Simulation summary

crystal, symmetry, method, remark, CaS–CaTe mixing energy (Fm-3m endmembers as reference) [meV per atom]
Ca4TeS3, "Pm-3m, cubic", revPBE, doubtful: it includes the strain energy of another functional's geometry, 91.79